DFT results

- Ga₂HgO₄ in Fd3̄m, no. 227, start: r²SCAN: G₀W₀@r2SCAN minimum direct G0W0 band gap (r2SCAN starting point) 2.55 eV, ΔE_g (direct minus fundamental, G0W0 from r²SCAN) 0.03 eV
- Ca2HfGeO6 in P21/c, start: r²SCAN: G₀W₀@r2SCAN minimum direct G0W0 band gap (r2SCAN starting point) 7.18 eV, ΔE_g (direct minus fundamental, G0W0 from r²SCAN) 0.10 eV